| Crystal | Symmetry | System | Method | Result |
|---|---|---|---|---|
| ULaRb2Te4 | P2/m, No. 10 | - | r2SCAN+rVV10 | saturation magnetic polarisation J_s 0.11 T |
| Ga3Mo2Y4C3 | C2/c, No. 15 | - | r2SCAN | normalized first moment of the occupied Ga 4p projected density of states about E_F -2.42 eV; C 2p electron count per atom (filled states) 3.2; normalized first moment of the occupied C 2p projected density of states about E_F -3.23 eV |
| CsRbPdBr4 | Pmmm | - | r2SCAN+rVV10 | electron density-of-states effective mass 1.7 m0; 300 K effective density of conduction-band states N_C 5.6e+19 per cm³; spacing of the two lowest CBs 3.74 eV; hole effective mass m_h* 6.4 m0; hole DOS mass m_dh 5.8 m0; effective valence band density of states (300 K) 3.5e+20 per cm³ |
| RhZr6As2 | P-62m, No. 189 | - | r2SCAN | average Bader volume per Zr atom 17.3 Å³; average Bader volume per Rh atom 25.1 Å³; average Bader volume per As atom 25.4 Å³ |
| Mg3Gd5 | P4/mmm, No. 123 | - | r2SCAN | average Bader charge of Gd 0.43 e; average Bader charge of Mg -0.70 e |
| SnPdBaSi2 | I4mm, No. 107 | Sn-119 Moessbauer spectrometry | r2SCAN | δ_IS (Sn, rel. to CaSnO3 or SnO2) 2.05 mm/s; Sn Mössbauer ΔE_Q 0.49 mm/s; EFG tensor eigenvalue V_zz for Sn -5.89 ×10²¹ V/m²; EFG asymmetry parameter η at the Sn site 0.00 |
| BiO4N | Aem2, No. 39 | - | r2SCAN+rVV10 | ratio of bulk to shear moduli (K/G) 1.85; speed of sound (longitudinal) 3.41 km/s; shear wave velocity 1.91 km/s; Debye sound velocity v_D 2.13 km/s; Debye temperature θ_D 269 K; glass limit of κ_lat 0.73 W m⁻¹ K⁻¹ |
| SnSbTe4 | C2/m | - | r2SCAN+rVV10 | minimum tin–tellurium bond distance d_min 3.00 Å; minimum antimony–tellurium bond distance d_min 3.03 Å |
| RuNiCr2 | I4/mmm, No. 139 | - | r2SCAN | reflectance trough wavelength 480 nm; R at the reflectance dip 58 % |
| Sn2YBa | P4/mmm, No. 123 | - | r2SCAN | ε″ (interband, 0.5 eV) 41; ε″ (interband, 0.75 eV) 26; ε″ (interband, 1 eV) 18; ε″ (interband, 1.25 eV) 14; ε″ (interband, 1.5 eV) 12; ε″ (interband, 2 eV) 18 |
| ordered Cs1.5K0.5AgSb | Pm, No. 6 | - | r2SCAN+rVV10 | electron density-of-states effective mass 0.71 m0; 300 K effective density of conduction-band states N_C 1.5e+19 per cm³; spacing of the two lowest CBs 0.38 eV; hole effective mass m_h* 2.8 m0; hole DOS mass m_dh 3.0 m0; effective valence band density of states (300 K) 1.3e+20 per cm³ |
| C20H24CuN2O4 | P-1, No. 2 | - | r2SCAN+rVV10 shifted to the HSE06 gap | energy at which direct absorption first reaches 1 per micrometre 4.37 eV; computed optical absorption onset relative to E_g 0.59 eV; energy at which direct absorption first reaches 10 per micrometre 4.57 eV; α_dir(589 nm) 0.00 per μm; ideal PCE at 0.5 μm absorber thickness (direct transitions only) 0.0 % |